{"compound": "interstitial H in the SiO₂/Si(110) interface region", "system": "3.0 Å deep in the amorphous SiO₂ measured from interface #2, number of bonds: 1 to O for charge +1 e, 1 to Si for charge -1 e", "method": "HISS", "remark": "one site in one model; a metastable level in HSE06; its rebonding leaves an atom further out short of a bond; the H stays a proton, with its electrons on the stack's own atoms; its depth differs with its charge; the same calculation in HSE06 missed its lab check", "transition level above valence band of Si (0/-1) [eV]": 1.37}
{"compound": "an O vacancy near the interface of HfSiO4 on Si(001)", "system": "7.4 Å into the amorphous HfSiO4 from interface 2, the lower (001) face of Si against HfSiO4, at a site bonded to 1 Hf + 1 Si", "method": "HISS", "remark": "one site in one model; a metastable level in HSE06; the same calculation in HSE06 missed its lab check", "transition level above valence band of Si (+1/0) [eV]": 0.25}
{"compound": "interstitial O in the HfO₂/Si(001) interface region", "system": "d = 0.9 Å into Si, interface 2, lower Si (001)/HfO₂, q = 0: bonded to 2 Si, q = -2: bonded to 2 Si", "method": "HISS", "remark": "one site in one model; one charge is only metastable; the defect moves or rebonds away from this site; the same calculation in HSE06 missed its lab check", "transition level above valence band of Si (0/-2) [eV]": 1.86}
{"compound": "interstitial H in the Si₃N₄/Si(111) interface region", "system": "0.6 Å deep in the amorphous Si₃N₄ measured from interface #1, number of bonds: 1 to N for charge +1 e, 1 to Si for charge -1 e", "method": "HISS", "remark": "one site in one model; one charge is only metastable; its rebonding leaves an atom further out short of a bond; the same calculation in HSE06 missed its lab check", "transition level above valence band of Si (+1/0) [eV]": 1.82}
{"compound": "substitutional B on the Si site with added H near the Si₄O₅N₂/Si(001) interface", "system": "z = 7.7 Å into Si, with z = 0 at interface 1", "method": "TASK", "remark": "one site in one model; one charge is only metastable; the same calculation in HSE06 missed its lab check", "transition level above valence band of Si (0/-1) [eV]": 1.19}
{"compound": "interstitial H near the interface of Hf0.5Zr0.5O2/SiO2 on Si(001)", "system": "0.7 Å into the amorphous SiO2 from interface 2, the first interface of SiO2 with Hf0.5Zr0.5O2, bonded to 1 O at charge +1, bonded to 1 Hf at charge -1", "method": "DFT-HSE06", "remark": "one site in one model; one charge is only metastable; the H stays a proton, with its electrons on the stack's own atoms; this method missed its lab check", "transition level above valence band of Si (+1/0) [eV]": 2.59, "transition level below conduction band of Si (+1/0) [eV]": -1.47, "transition level above valence band of amorphous SiO2 (+1/0) [eV]": 6.12, "transition level below conduction band of amorphous SiO2 (+1/0) [eV]": 1.35, "transition level above valence band of amorphous Hf0.5Zr0.5O2 (+1/0) [eV]": 5.70, "transition level below conduction band of amorphous Hf0.5Zr0.5O2 (+1/0) [eV]": -0.39}
{"compound": "interstitial O in the Al₂O₃/Si(001) interface region", "system": "5.2 Å into the amorphous Al2O3 from interface 2, the lower (001) face of Si against Al2O3, bonded to 2 Al + 1 O at charge 0, bonded to 3 Al at charge -2", "method": "TASK", "remark": "one site in one model; one charge is only metastable; its depth differs with its charge; the same calculation in HSE06 missed its lab check", "transition level above valence band of Si (0/-2) [eV]": -1.71}
{"compound": "a Si vacancy near the interface of Si2N2O on Si(001)", "system": "5.0 Å into the Si from interface 2, at a site bonded to 4 Si", "method": "TASK", "remark": "one site in one model; a nearby site is lower; a lower state of another sort isn't counted; the same calculation in HSE06 missed its lab check", "transition level above valence band of Si (0/-1) [eV]": 0.80}
{"compound": "near-interface V_Si in the ZrO₂/SiO₂/Si(001) gate stack", "system": "in Si, 1.7 Å from interface 1 (upper Si(001) face in contact with SiO₂), site coordinated by 4 Si", "method": "HISS", "remark": "one site in one model; a nearby site is lower; a lower state of another sort isn't counted; the defect moves or rebonds away from this site; includes a wider rearrangement of the stack; the same calculation in HSE06 missed its lab check", "transition level above valence band of Si (+2/+1) [eV]": 0.02, "transition level above valence band of Si (+1/0) [eV]": 0.70}